{"formula": "orthorhombic sodium magnesium fluoride (101) on a cubic rubidium bromide (100) substrate", "xc": "r2SCAN+rVV10", "work of separation W_sep [J m-2]": 0.331, "minimum distance across the interface d_min [Å]": 2.81, "interface dipole [eV]": 0.190}
{"formula": "Pm-3m RuAl(111) on P6422 TaSi2(0001)", "xc": "r2SCAN+rVV10", "work of separation W_sep [J m-2]": 5.20, "minimum distance across the interface d_min [Å]": 2.30, "contact potential difference (CPD) [eV]": 0.0465}
{"formula": "hexagonal Nb₄AlC₃(0001) on a cubic zinc sulfide (110) substrate", "xc": "r2SCAN+rVV10", "minimum distance across the interface d_min [Å]": 2.49, "interface dipole [eV]": 0.356}
{"formula": "I-4 Ni3P(100) on I4/mcm CuAl2(211)", "xc": "r2SCAN+rVV10", "work of separation W_sep [J m-2]": 3.39, "minimum distance across the interface d_min [Å]": 2.26, "contact potential difference (CPD) [eV]": 0.637}